Simulation summary

[r2SCAN] monoclinic HfO2 (space group P21/c), Y on Hf's site next to interstitial H, net spin 1 μB at charge -1 and 0 μB at charge -2, in a metastable form at charge -1 (remark: one charge is never the lowest (negative U); the pair isn't bound at some charges; the host also self-traps holes; such values missed their lab check): photoluminescence linewidth at 0 K for recombination of a valence-band hole with the defect in charge state -2 = 0.49 eV